Computed values

PBE run on hexagonal Li2CuAgF4 in P-6m2, superlattice period 1 + 1 (remark: doubtful: it includes the strain energy of another functional's geometry) finished: formation energy per atom = -1.9 eV/atom